Simulation summary

Within PET-OMat-S (machine-learned potential), HfTi$_2$Pt$_2$NiAl$_3$ (Amm2, No. 38) (remark: doubtful: the cell and its end members may not have kept one structure) is found to have an energy of mixing from Hf3Pt2NiAl3 and Ti3Pt2NiAl3 in the P-62m structure of 9.209 meV/atom.